First-principles data

## SnPb2O6 [C2/m]
PBEsol results
energy of formation: -1.10 eV per atom

## InS [P-6m2]
r2SCAN+rVV10 results
energy of formation: -0.75 eV per atom
lab value: InS (Pnnm): formation enthalpy = -138.1 kJ/mol (298.15 K)

## GeSb₂Te₄ (GST124) [R3m]
LAK results
remark: doubtful: it includes the strain energy of another functional's geometry
energy of formation: 0.01 eV per atom
lab value: GeSb2Te4 (layered tetradymite-like, R-3m): formation enthalpy = -79.14 kJ/mol (298 K, silver-saturated, extrapolated from 455-505 K, EMF of galvanic cells)

## Sb₂STe₂ [P3m1]
PET-MAD-S 1.6+D3(BJ) (machine-learned potential) results
energy of formation: -0.19 eV per atom